First-principles data

Crystal	Space group	System	Method	Remark	Result
Ni$_{2}$MnBr$_{6}$	C2/m, No. 12	-	r²SCAN+U+rVV10	-	net magnetic moment μ 0.00 μB/atom
TlNO3-III	Pnma	(011) surface, ending in O over N and O	r2SCAN	-	surface energy 0.16 J/m²
1T-ZrSe$_{2}$	P$\bar{3}$m1, No. 164	Br on the Se site (BrSe), Δμ at the growth limit of lowest defect ΔH$_{f}$	r²SCAN+rVV10 with HSE06 band edges	further charges may be stable	formation energy ΔE$_{f}$ with the Fermi level at the center of the bandgap -0.28 eV
ordered CdSiAs$_{0.5}$P$_{1.5}$ (11$\bar{1}$)	C2, No. 5	terminated by P over CdSi, from the bulk band edges	HSE06	-	electron affinity (EA) 3.74 eV
C$_{6}$H$_{5}$Cl$_{3}$KNO$_{5}$Ru	P$\bar{1}$, No. 2	-	r²SCAN+rVV10	-	layer thickness z$_{max}$ − z$_{min}$ from atomic coordinates 10.56 angstrom; bulk layer spacing d 8.74 angstrom; closest interlayer contact distance 2.12 angstrom
ZnAl$_{2}$Se$_{4}$ (111)	Fd$\bar{3}$m, No. 227	terminated by half a layer of Al over Se	r2SCAN	-	surface energy 0.39 J/m²
CsSbH$_{2}$Cl$_{8}$	P$\bar{1}$, No. 2	Cs-site vacancy (VCs), in equilibrium with the host's decomposition products	r²SCAN+rVV10 with HSE06 band edges	further charges may be stable	formation energy ΔE$_{f}$ with the Fermi level at the center of the bandgap 0.71 eV
monoclinic HfO$_{2}$	P2$_{1}$/c, No. 14	F on the O site neighboring Mg on the Hf site (FO–MgHf)	HSE06	the host may rearrange around F_O–Mg_Hf(+1); the host may rearrange around Mg_Hf(+2)	binding energy of the complex for Fermi level at the host's own trapped hole's level (> 0 is attractive) -0.01 eV
orthorhombic YF$_{3}$	Pnma, No. 62	interstitial Li atom ($\mathrm{Li_{i}}$)	DD-RSH-CAM	further charges may be stable	(+1/0) charge transition level above the VBM 11.69 eV; donor ionization energy (+1/0) 1.86 eV
ZnAl$_{2}$S$_{4}$	Fd$\bar{3}$m, No. 227	Al-site vacancy (VAl)	r²SCAN with HSE06 band edges	further charges may be stable	zero-phonon line (ZPL) for hole capture at q = 0 1.72 eV; lattice relaxation energy for hole capture by the 0 charge state 1.40 eV; ⟨ħω⟩ (h⁺ capture, initial q = 0) 8 meV; lower limit on the Huang–Rhys factor for hole capture by a center of charge 0 185.5; classical energy barrier for hole capture by multiphonon emission at charge 0 0.02 eV
WOF$_{3}$ (100)	P2$_{1}$2$_{1}$2$_{1}$, No. 19	terminated by F (out of OF) over F, F, W, O (out of OF), OF, W, F, F, F, F, W, OF and OF	r²SCAN+U	-	outward relaxation of surface F atoms relative to the slab center 0.21 angstrom
HgBeSe$_{2}$	Pna2$_{1}$, No. 33	Al on the Be site (AlBe)	r²SCAN with HSE06 band edges	-	(+1/0) charge transition level above the VBM 1.91 eV; donor ionization energy (+1/0) 0.01 eV
Hg$_{2}$ZnS$_{3}$	Cmc2$_{1}$, No. 36	S-on-Zn antisite (SZn)	r²SCAN with HSE06 band edges	further charges may be stable	full width at half maximum of the emission band at 300 K for electron capture at charge +2 0.36 eV
ordered AlSb$_{0.25}$As$_{0.75}$ (100)	P$\bar{4}$3m, No. 215	terminated by half a layer of SbAs over 2 Al, from the bulk band edges	r²SCAN+rVV10	-	electron affinity (EA) 4.51 eV
brannerite-type ZnV$_{2}$O$_{6}$	-	neutral Zn-site vacancy ($\mathrm{v_{Zn}}$), zinc chemical potential at its upper limit	r2SCAN	-	E$_{f}$ 6.55 eV
ZrSiO$_{4}$	I4$_{1}$/amd, No. 141	P on the Si site neighboring a Si-site vacancy (PSi–VSi)	PBE0	P_Si–v_Si can rearrange into a lower defect	(0/-3) charge transition level above the VBM 2.99 eV
BaGeF6	R-3m	Al on Ge's site	DD-RSH-CAM	further charges may be stable	acceptor ionization energy (0/-1) 4.26 eV; (0/-1) charge transition level below the CBM 8.63 eV
K4OBr2	I4/mmm	(101) surface, ending in half a plane of K over Br, from the bulk band edges	HSE06	-	E$_{vac}$ − E$_{VBM}$ 3.17 eV
L21 Ru$_{2}$NbAl (100)	-	terminated by 2 Ru over NbAl	r2SCAN	-	work function φ 3.96 eV
MgZn2-type ZrOs$_{2}$ (0001)	-	terminated by half a layer of Os over Zr	r2SCAN	-	work function φ 3.28 eV
LaInTeO6	P312	(0001) surface, ending in half a plane of La over 3 O, from the bulk band edges	HSE06	-	electron affinity (EA) 1.41 eV
wurtzite GaN	P63mc	B on Ga's site next to F on N's site	HSE06	-	metastable (+1/0) charge transition level above the VBM 2.08 eV; metastable donor ionization energy (+1/0) 1.11 eV
Zn2SeS	P-4m2	F on S's site	HSE06	-	(+1/-1) charge transition level above the VBM 2.22 eV; (+1/-1) charge transition level below the CBM 0.54 eV
CsTa3O6(SeO3)2	P-3m1	interstitial H, in the growth that favours it most	r²SCAN with HSE06 band edges	further charges may be stable	formation energy ΔE$_{f}$ with the Fermi level at the center of the bandgap -0.13 eV
TlAcI	P$\bar{3}$m1, No. 164	-	r²SCAN+rVV10	-	shortest Tl–Tl distance 2.98 angstrom; nearest-neighbour Tl–Ac distance 3.28 angstrom; nearest-neighbour Ac–I distance 3.43 angstrom
HgC$_{4}$N$_{3}$H$_{5}$Cl$_{2}$ (011)	P2$_{1}$/m, No. 11	terminated by half a layer of Hg over H	r²SCAN+rVV10	-	average surface stress (f$_{xx}$ + f$_{yy}$)/2 (positive in tension) 0.1 N/m
SrZn$_{2}$O$_{3}$	Immm, No. 71	Li on the Sr site (LiSr)	r²SCAN with HSE06 band edges	further charges may be stable	acceptor ionization energy (0/-1) 0.13 eV; (0/-1) charge transition level below the CBM 2.85 eV
Sr$_{3}$W$_{2}$O$_{9}$	C2/c, No. 15	native O interstitial ($\mathrm{O_{i}}$)	HSE06	further charges may be stable	(+4/+3) charge transition level above the VBM 0.79 eV; (+4/+3) charge transition level below the CBM 3.50 eV; (+3/+2) charge transition level above the VBM 1.28 eV; (+3/+2) charge transition level below the CBM 3.02 eV; (+2/0) charge transition level above the VBM 1.45 eV; (+2/0) charge transition level below the CBM 2.85 eV
Sr$_{2}$BiScO$_{6}$	P2$_{1}$/c, No. 14	Mn on the Sc site (MnSc)	r²SCAN with HSE06 band edges	further charges may be stable	(-2/-3) charge transition level above the VBM 3.19 eV; (-2/-3) charge transition level below the CBM 0.52 eV; (-3/-4) charge transition level above the VBM 3.25 eV; (-3/-4) charge transition level below the CBM 0.46 eV
Rb2Co3S4	Ibam	(101) surface, ending in S over S, from the bulk band edges	r2SCAN	-	E$_{vac}$ − E$_{VBM}$ 4.52 eV
Ti$_{7}$SiN$_{8}$	Fm$\bar{3}$m, No. 225	dilute limit of Co doping	r2SCAN	it replaces Si; with a chemical potential of 0.0 eV for the replaced atom	heat of solution with respect to the pure elemental solute -0.89 eV
C$_{8}$H$_{7}$NdO$_{9}$ (011)	P$\bar{1}$, No. 2	terminated by H over half a layer of H and O	r²SCAN+rVV10	-	outward relaxation of surface H atoms relative to the slab center 0.91 angstrom